RPBE ΔSCF on r2SCAN+rVV10 geometries run on bare C54-phase TiSi2(001), surface Ti atom (bonded to 8 Si, and to C of the adsorbate; level with the adsorbate-free surface's top heavy atom) beside reacted SiMe3F (split into C3H9Si (on Si and Ti) and F (on Ti)), coverage 0.64 per nm² (remark: its lab check passed, but had no case like this; the thin slab distorts; the surface is metastable, as it has a lower form; its calibration, in a metal, may not carry over; other products may be lower) finished: Ti 2p3/2 binding energy (referenced to the Fermi level, calibrated to one measured line) = 453.91 eV